PBEsol+DMFT at 600 K with a fixed double counting gives Sm3CoGa2 (space group No. 62) (remark: 4f levels left out) a spectral weight on magnetic ions normalised to the total at the poorer edge of the DMFT energy gap, assigned 0 if there is no gap or a broad band sets it of 0.00 %.

PBEsol+DMFT at 600 K with a fixed double counting gives Nb3Cr3N (space group Fd-3m) a spectral weight on magnetic ions normalised to the total at the poorer edge of the DMFT energy gap, assigned 0 if there is no gap or a broad band sets it of 0.00 %.